Calculated properties

Crystal; Space group; System; Theory; Remark; Result; measured
(001) NbTi2CN2 surface; Immm, orthorhombic; 18.3 Å thick film; GGA-PBEsol; -; "mean nearest-neighbour distance 2.104 Å; film thickness (nucleus to nucleus) 16.70 Å; minimum atomic pair distance r_min 2.017 Å"; -
GaAl3B2N6; Cm; Pb substituting for Al (site 3 of 3), 1 in 9; DFT-LDA; -; "M_tot per cell 1 μ_B; largest local magnetic moment (spin contribution) 0.344 μ_B"; -
indium gallium antimonide (InGaSb2); P3m1, trigonal; (11-20) surface, 8.9 Å thick film; GGA-PBEsol; -; calculated Eg^dir 1.103 eV; bulk Ga0.5In0.5Sb (alloy, F-43m): band gap 0.34 eV
Li-Pd-Sn compound LiPd2Sn; Fm-3m, cubic; Pd-site Cu, on 1 of 16 sublattice sites; r²SCAN; -; DOS within ~0.4 eV of EF 0.364 states/eV per atom; -
(010) Zr4CN3 surface; C2/m, monoclinic; 8.1 Å thick film; GGA-PBEsol; -; "mean nearest-neighbour distance 2.181 Å; film thickness (nucleus to nucleus) 6.494 Å; minimum atomic pair distance r_min 2.135 Å"; -
tungsten telluride (WTe2); -; 2D slab; AM05; -; work function Φ 4.4 eV; -
(110) CsCl-type RhMg surface; -; 8.7 Å thick film; GGA-PBE; -; DOS within ~0.2 eV of EF 0.913 states/eV per atom; -
(11-20) Cd5S4Te surface; R3m, rhombohedral; 8.4 Å thick film; GGA-PBEsol; -; ionization energy 5.7 eV; -
GaAlN2; P3m1; Ge substituting for Ga (site 2 of 2), 1 in 8; GGA-PBEsol; -; "a 3.158 Å; c lattice constant 10.25 Å; ⟨d⟩ from the doped site to its 4 NNs 1.927 Å; ΔV_atom/V_atom 1.161 %"; -
Si11C; Cm, monoclinic; neutral vacant Si site (site 2 of 11), 36-atom supercell, Si-rich conditions; r²SCAN; -; energy of formation 3.1 eV; -
GaSe; P63/mmc; (11-20) surface, 3.8 Å film; GGA-PBE; -; surface energy γ 0.1 J/m2; -
cadmium zinc selenide (CdZnSe2); R3m, rhombohedral; (11-20) surface, 6.2 Å thick film; r²SCAN; -; "mean nearest-neighbour distance 2.460 Å; film thickness (nucleus to nucleus) 4.657 Å; minimum atomic pair distance r_min 2.385 Å"; -
Co2ZnSn; P4/mmm; -; MACE-MPA-0 (machine-learned potential); -; softest optical mode frequency at q = 0 (negative if unstable) 131.2 cm^-1; -
ruthenium vanadium oxide (RuVO4); Cmmm, orthorhombic; (100) surface, 13.0 Å thick film; optB88-vdW; -; calculated energy gap 0.0 eV; -
palladium nickel germanide (PdNiGe2); Pmc21, orthorhombic; (010) surface, 12.0 Å thick film; optB88-vdW; doubtful: it includes the strain energy of another functional's geometry; surface energy γ 1.6 J/m2; -
(001) FeB-type ZrSi surface; -; 5.3 Å thick film; DFT-LDA; -; work function Φ 4.2 eV; -